First-principles data

We ran SCAN+rVV10 on Mn6Bi2P (space group #189) and found that its cell volume per atom is 17.0 Å3/atom.